| compound | space group | method | calculated VBM–CBM gap [eV] |
|---|---|---|---|
| AlMn₂LaMg | No. 22 | LDA | 0.00 |